First-principles data

| Crystal | Space group | System | Functional | Surface energy [J/m²] |
|---|---|---|---|---|
| FeSi3 | P21/m | (100) surface, no spin | DFT (r2SCAN) | 1.58 |